Within HSE06, Li3LaNp2S6 (C2/m) is found to have a theoretical band gap of 1.70 eV. Within HSE06, RhVTe4 (P2/m) is found to have a theoretical band gap of 0.00 eV.